Computed values

compound	system	functional	remark	core-level Ta 4f7/2 binding-energy shift (relative to Ta bonded to 5 Cl in gaseous TaCl5) [eV]
α-cristobalite SiO2(101) with 4.9 single silanols per nm²	Ta atom (in C2H5Cl3Ta; bonded to C and 3 Cl, and to 2 O of the surface) of the adsorbed product of the step O-TaCl4* + BEt3 → O-TaEtCl3* + BEt2Cl (earlier: TaCl5 binds at O-H and loses Cl as HCl), coverage 0.61 per nm²	PBEsol ΔSCF on r²SCAN+rVV10 geometries	not checked against measurements; the product may have lower forms; less sure for a transition metal in a compound	-1.16